Computed values

Calculations on Zn on the Cd site (Zn(Cd)) (site 1 of 6) in Cd₆S₅Se (Cm, No. 8) (1 in 18) with DFT-PBEsol yield a substitution energy of -0.29 eV.

With DFT-PBE, we obtain for Cu substituting for Ni in RuCoNi2Si8 (Cmmm) (1 in 4) a substitution energy of 1.40 eV.